First-principles data

Within r²SCAN, L12 PaIr3(110) is found to have an E_surf of 2.56 J/m². Within r2SCAN+rVV10, trigonal La2ThC2(0001) (P-3m1, no. 164) is found to have an E_surf of 0.55 J/m².